{"formula": "AlN", "sg": "F-43m", "case": "(110) surface, 12.4 Å film", "xc": "PBEsol", "ionization energy [eV]": 5.72, "experimental value": "AlN (P63mc): ionisation energy = 9.5 eV (air-exposed epitaxial film, unchanged after sputter and anneal, synchrotron ARUPS)"}
{"formula": "rhombohedral Sb₂SeTe₂", "sg": "R3m, no. 160", "case": "sheet, 1L nanosheet", "xc": "rev-vdW-DF2", "remark": "doubtful", "ionization energy [eV]": 5.16}
{"formula": "CdZnSSe", "sg": "R3m", "case": "(11-20) surface, 8.0 Å film", "xc": "HSE06@PBE", "ionization energy [eV]": 6.47}
{"formula": "rhombohedral CdHgSSe", "sg": "R3m, no. 160", "case": "(11-20) surface, film 6.5 angstroms in thickness", "xc": "PBE", "ionization energy [eV]": 5.60}